formula  case  method  remark  result
Cl/Si(001)-(2×1)  reaction Si2H6(g) + Cl* → SiH3* + SiH3Cl(g) (exchange with a surface group; the two bonds swap partners) at a surface Ge atom next to Ge, 2.36 nm² slab cell  transition-state theory on ωB97M-V//r²SCAN+rVV10  not checked against measurements  log10(rate/s⁻¹) per free site from the gas at 1 Torr, 400 °C -12.9; log10(rate/s⁻¹) per free site from the gas at 1 Torr, 600 °C -9.5; log10(rate/s⁻¹) per free site from the gas at 1 Torr, 800 °C -7.4; log10(rate/s⁻¹) per free site from the gas at 1 Torr, 1000 °C -5.9; log₁₀ of the first-order rate constant for reaction from the adsorbed state, in s⁻¹, at 400 °C -4.9; log₁₀ of the first-order rate constant for reaction from the adsorbed state, in s⁻¹, at 600 °C -1.3
amorphous SiO2 with 4.1 OH per nm²  etch step (*O)2SiF2 + CF2(g) → (*O)SiF2-CF2-*O (CF2 inserting into the Si-O back bond; once the site has reacted with 1 HF), at a site with one Si that starts bonded to F at 1.57, F at 1.58, O at 1.59 and O at 1.61 Å, whose 1.61 Å bond breaks, 1.45 nm² cell  transition-state theory on r²SCAN+rVV10  this method missed its lab check on barriers; one patch of a glass that a learned potential made; one site of one small amorphous model; the surface is metastable, as it has a lower form  log10(r/s⁻¹) for barrier crossing per vacant site from the gas at 1 Torr and 25 °C -3.9; log10(r/s⁻¹) for barrier crossing per vacant site from the gas at 1 Torr and 250 °C -1.8; log10(r/s⁻¹) for barrier crossing per vacant site from the gas at 1 Torr and 600 °C -0.6; base-10 logarithm of the first-order rate constant in s⁻¹ for reaction of the adsorbed reactant at 25 °C 1.3; base-10 logarithm of the first-order rate constant in s⁻¹ for reaction of the adsorbed reactant at 250 °C 5.6; base-10 logarithm of the first-order rate constant in s⁻¹ for reaction of the adsorbed reactant at 600 °C 7.8
(110)-oriented silicon in which every top surface atom carries one F atom  etch step (*Si)(*SiF)2SiF + HF(g) → (*Si)(*SiF)SiF2 + *SiHF (HF breaking the Si-Si chain bond), periodic slab with a lateral area of 1.25 nm²  transition-state theory on HSE06-D3(BJ)//r²SCAN+rVV10 with a CCSD(T) cluster correction  r2SCAN+rVV10 missed its lab check on barriers  log10(r/s⁻¹) for barrier crossing per vacant site from the gas at 1 Torr and 25 °C -31.7; log10(r/s⁻¹) for barrier crossing per vacant site from the gas at 1 Torr and 250 °C -16.9; log10(r/s⁻¹) for barrier crossing per vacant site from the gas at 1 Torr and 600 °C -8.8; base-10 logarithm of the first-order rate constant in s⁻¹ for reaction of the adsorbed reactant at 25 °C -25.4